First-principles data

## the aqueous cleavage of the Si-O bond of SiF3-OSi(OH)F2 (a cluster model of SiO2) by OH⁻, 3 further explicit waters, etchant at 1 mol/L, associative path
ωB97M-V/C-PCM//B3LYP-D4 results
remark: this method missed its lab check
Gibbs energy of the fourth transition state relative to the separated reactants (Si-O breaks and 3 H transfers, 25 °C): -44.4 kJ/mol
ΔG of the product complex vs. separated reactants (25 °C): -97.3 kJ mol⁻¹